| Crystal | Space group | Case | Theory | Remark | Result | observed |
|---|---|---|---|---|---|---|
| Si3Ge5 | P1 | - | GFN1-xTB (tight binding) | - | DOS near EF (about ±0.4 eV) 0.166 states/eV per atom; mixing enthalpy (reference states: Si and Ge, both in space group Ia-3) -59.55 meV atom⁻¹ | - |
| CdSnHg2S4 | P4/mmm | - | DFT (PBE) | doubtful | DOS near EF (about ±0.4 eV) 0.192 states/eV per atom | - |
| fcc cobalt | - | Ge_Co, on 1 of 27 sublattice sites | DFT (PBE) | - | a-axis lattice constant 3.525 Å; doped-site bond distance d_avg, averaged over the 12 nearest neighbours 2.538 Å; lattice volume change on a per-atom basis 0.577 % | - |
| L10 NiPt | No. 123 | - | DFT (PBEsol) | - | net magnetic moment μ 0.52 Bohr magnetons per atom | NiPt (disordered, Fm-3m): saturation moment per atom = 0.25 μB (disordered, vibrating sample magnetometer) |
| SnSiGe2 | P3m1 | Sb substituting for Sn, under +2% of biaxial strain in the (0001) plane, 1 in 9 | AM05 | doubtful | DOS near EF (about ±0.4 eV) 0.144 states/eV per atom | - |
| AuBr | P42/ncm | - | rev-vdW-DF2 | doubtful | mh* (harmonic average over directions) 0.706 m_0 | - |
| ZnCr2Se4 | Fd-3m | - | HSE06 hybrid DFT | - | maximum atom-resolved spin moment 3.219 μ_B | ordered moment = 3 μB (for Cr, 4.2 K) |
| Sc5InN6 | No. 12 | - | DFT (PBE) | - | cell volume per atom 11.8 Å³ per atom | - |
| Li3Ga2 | No. 166 | (0001) surface, 4.6 Å slab | r2SCAN meta-GGA | doubtful | average distance from each atom to its closest neighbor 2.571 Å; shortest interatomic contact 2.562 Å | - |
| TiSn2S6 | No. 12 | nanosheet, 2L | DFT-LDA | - | cleavage energy 0.31 J m⁻² | - |
| ZrTiSi4 | Amm2 | (010) surface, 3.6 Å film | DFT (PBEsol) | - | DOS near EF (about ±0.2 eV) 1.026 states/eV per atom | - |
| MnCo4Ni3 | No. 115 | Cu_Ni (next to 8 Co, 2 Mn and 2 Ni), doped with 16.7% copper | DFT (PBE) | - | DOS near EF (about ±0.4 eV) 1.183 states/eV per atom; electron spin polarization in an energy window around EF -43.02 %; net spin magnetization integrated over the cell 21.95 μ_B; maximum atom-resolved spin moment 3.043 μ_B | - |